Computed values

magnesium iron ruthenium oxide Mg2FeRuO6 [R3]; r2SCAN+U; mean electron mass: 2.40 electron masses
beta-K2SO4-type Cs2SeO4; r2SCAN; mean electron mass: 0.54 electron masses
sodium praseodymium iodide Na3PrI6 [C2]; r2SCAN+rVV10; mean electron mass: 1.50 electron masses
RbBiS4C4N4 [P21212]; r2SCAN; mean electron mass: 1.60 electron masses